First-principles data

[DFT-PBEsol] aluminium nitride in P63mc, no. 186, ordered alloy with Ga on 1 of 4 Al sites, wurtzite structure, neutral Al3GaN4 cell of symmetry P3m1, Ga fills whole (0001) planes, in shear on (10-10) along [-12-10], other stresses relaxed (remark: not checked against measurements; earlier instabilities weren't tested): theoretical strength in shear τth (first local maximum of the Cauchy stress) = 17.6 GPa, shear strain (engineering) at peak stress = 23.3 %, relative change in ideal shear strength τ_max vs. the pure host = 4.8 %
[DFT-r2SCAN] indium monophosphide in F-43m, no. 216, ordered alloy with Ga on 1 of 8 In sites, neutral In7GaP8 cell of symmetry F-43m, in shear on (111) along [11-2], other stresses relaxed (remark: not checked against measurements; earlier instabilities weren't tested): theoretical strength in shear τth (first local maximum of the Cauchy stress) = 4.96 GPa, shear strain (engineering) at peak stress = 38.5 %, relative change in ideal shear strength τ_max vs. the pure host = 4.3 %
[DFT-r2SCAN] aluminum(III) oxide in R-3c, no. 167, corundum-type structure, in shear on (01-12) along [01-1-1], other stresses relaxed (remark: this method missed its lab check): theoretical strength in shear τth (first local maximum of the Cauchy stress) = 38.9 GPa, normalized ideal shear strength τ_max/G = 0.201
[DFT-PBEsol] tantalum(III) nitride in P-6m2, no. 187, WC-type structure, in shear on (10-10) along [-12-10], other stresses relaxed (remark: the same calculation in r2SCAN missed its lab check): theoretical strength in shear τth (first local maximum of the Cauchy stress) = 43.0 GPa
[DFT-PBEsol] elemental tantalum in Im-3m, no. 229, in shear on (112) along [-1-11], other stresses relaxed (remark: the same calculation in r2SCAN missed its lab check; in r2SCAN an instability sets in before the peak): theoretical strength in shear τth (first local maximum of the Cauchy stress) = 6.97 GPa
[DFT-PBEsol] GaAs in F-43m, ordered alloy with Al on 1 of 4 Ga sites, neutral Ga3AlAs4 cell of symmetry P-43m, in shear on (111) along [11-2], other stresses relaxed (remark: not checked against measurements; another distortion may set in much earlier; earlier instabilities weren't tested): theoretical strength in shear τth (first local maximum of the Cauchy stress) = 4.99 GPa, shear strain (engineering) at peak stress = 28 %, relative change in ideal shear strength τ_max vs. the pure host = -1.1 %
[DFT-PBEsol] gallium mononitride in P63mc, no. 186, ordered alloy with In on 1 of 2 Ga sites, wurtzite structure, neutral GaInN2 cell of symmetry P3m1, In fills whole (0001) planes, in shear on (10-10) along [-12-10], other stresses relaxed (remark: not checked against measurements; earlier instabilities weren't tested): theoretical strength in shear τth (first local maximum of the Cauchy stress) = 11.8 GPa, shear strain (engineering) at peak stress = 24.5 %, relative change in ideal shear strength τ_max vs. the pure host = -38.6 %
[DFT-PBEsol] ruthenium monoaluminide in Pm-3m, no. 221, under a constant hydrostatic tension of 2 GPa, in shear on (110) along [001], other stresses relaxed, stress and strain counted from the hydrostatic state (remark: not checked against measurements; in r2SCAN an instability sets in before the peak): theoretical strength in shear τth (first local maximum of the Cauchy stress) = 17.9 GPa, shear strain (engineering) at peak stress = 22.5 %
[DFT-PBEsol] ceric oxide in Fm-3m, no. 225, fluorite-type structure, in shear on (001) along [110], other stresses relaxed (remark: the same calculation in r2SCAN missed its lab check; in r2SCAN an instability sets in before the peak): theoretical strength in shear τth (first local maximum of the Cauchy stress) = 11.1 GPa
[DFT-PBEsol] wolfram in Im-3m, no. 229, in shear on (112) along [11-1], other stresses relaxed (remark: the same calculation in r2SCAN missed its lab check; in r2SCAN an instability sets in before the peak): theoretical strength in shear τth (first local maximum of the Cauchy stress) = 27.3 GPa
[DFT-PBEsol] strontium titanium trioxide in Pm-3m, no. 221, cubic perovskite structure, in shear on (110) along [001], other stresses relaxed (remark: the same calculation in r2SCAN missed its lab check; in r2SCAN the structure is unstable, or nearly so, even before it's strained; another distortion may set in much earlier; earlier instabilities weren't tested): theoretical strength in shear τth (first local maximum of the Cauchy stress) = 38.5 GPa
[RPBE] NbN in Fm-3m, in shear on (001) along [110], other stresses relaxed (remark: the same calculation in r2SCAN missed its lab check; in r2SCAN the structure is unstable, or nearly so, even before it's strained; another distortion may set in much earlier; earlier instabilities weren't tested): theoretical strength in shear τth (first local maximum of the Cauchy stress) = 26.6 GPa
[RPBE] aluminium in Fm-3m, no. 225, in shear on (001) along [100], other stresses relaxed (remark: the same calculation in r2SCAN missed its lab check; in r2SCAN an instability sets in before the peak): theoretical strength in shear τth (first local maximum of the Cauchy stress) = 4.11 GPa
[DFT-PBEsol] columbium in Im-3m, no. 229, in shear on (123) along [-1-11], other stresses relaxed (remark: the same calculation in r2SCAN missed its lab check): theoretical strength in shear τth (first local maximum of the Cauchy stress) = 7.09 GPa
[DFT-PBEsol] cobalt disilicide in Fm-3m, no. 225, fluorite-type structure, in shear on (001) along [110], other stresses relaxed (remark: the same calculation in r2SCAN missed its lab check; in r2SCAN an instability sets in before the peak): theoretical strength in shear τth (first local maximum of the Cauchy stress) = 25.2 GPa
[DFT-PBEsol] Si in Fd-3m, ordered alloy with As on 1 of 8 Si sites, neutral Si7As cell of symmetry P-43m, in shear on (111) along [11-2], other stresses relaxed (remark: not checked against measurements; another distortion may set in much earlier; earlier instabilities weren't tested): theoretical strength in shear τth (first local maximum of the Cauchy stress) = 5.20 GPa, shear strain (engineering) at peak stress = 33.9 %, relative change in ideal shear strength τ_max vs. the pure host = -22.3 %
[DFT-r2SCAN] gold in Fm-3m, no. 225, in shear on (001) along [100], other stresses relaxed (remark: this method missed its lab check; so low a stress is rough, and there may be a later peak): theoretical strength in shear τth (first local maximum of the Cauchy stress) = 0.95 GPa, normalized ideal shear strength τ_max/G = 0.040
[DFT-PBEsol] carbon in Fd-3m, no. 227, in shear on (111) along [1-10], other stresses relaxed (remark: the same calculation in r2SCAN missed its lab check): theoretical strength in shear τth (first local maximum of the Cauchy stress) = 102.1 GPa
[DFT-PBEsol] lithium metaniobate in R3c, no. 161, LiNbO3-type structure, in shear on (11-20) along [1-100], other stresses relaxed (remark: the same calculation in r2SCAN missed its lab check): theoretical strength in shear τth (first local maximum of the Cauchy stress) = 9.00 GPa
[DFT-r2SCAN] Ge in Fd-3m, under a constant hydrostatic pressure of 4 GPa, in shear on (111) along [11-2], other stresses relaxed, stress and strain counted from the hydrostatic state (remark: not checked against measurements): theoretical strength in shear τth (first local maximum of the Cauchy stress) = 6.01 GPa, shear strain (engineering) at peak stress = 24.5 %
[RPBE] metallic silver in Fm-3m, no. 225, in shear on (110) along [1-10], other stresses relaxed (remark: the same calculation in r2SCAN missed its lab check; so low a stress is rough, and there may be a later peak): theoretical strength in shear τth (first local maximum of the Cauchy stress) = 1.13 GPa
[HSE06 on r²SCAN geometries] SiC in P63mc, 4H polytype, in shear on (11-22) along [-1-123], other stresses relaxed (remark: the same calculation in r2SCAN missed its lab check): ideal shear strength τ_max (estimated at the strain where the r2SCAN stress peaks) = 35.1 GPa
[DFT-PBEsol] Cu in Fm-3m, in shear on (110) along [1-10], other stresses relaxed (remark: the same calculation in r2SCAN missed its lab check): theoretical strength in shear τth (first local maximum of the Cauchy stress) = 2.65 GPa
[DFT-r2SCAN] Ru in P63/mmc, in shear on (10-10) along [-12-10], other stresses relaxed (remark: this method missed its lab check; in r2SCAN an instability sets in before the peak): theoretical strength in shear τth (first local maximum of the Cauchy stress) = 23.8 GPa, normalized ideal shear strength τ_max/G = 0.118